Calculated properties

monoclinic HfO2 [P21/c], Sn on Hf's site next to Ta on Hf's site, charge 0, spin 1/2, about C1 symmetry, nucleus: O with 2 Hf at 2.03 to 2.10 Å and 1 Sn at 2.05 Å, 2.05 Å from the atom with the most spin by r²SCAN on HSE06 geometries (remark: this charge is never the stable one) -> ¹⁷O CQ -2.31 MHz, Voronoi spin population of the atom 0.054 electrons